First-principles data

At the rMS-RPBEl level, In1 N4 Sc2 Y1 (space group Cmmm) shows an energy of formation of -1.1 eV per atom.

According to RPA@r2SCAN, C2 Nb1 V2 (space group R-3m) has an energy of formation of -0.5 eV per atom.

At the revTPSS level, Ba1 F6 Sn1 (space group R-3m) (remark: doubtful: it includes the strain energy of another functional's geometry) shows an energy of formation of -3.1 eV per atom.

At the r2SCAN level, O4 Pt1 Zr1 (space group I4_1md) shows an energy of formation of -2.1 eV per atom.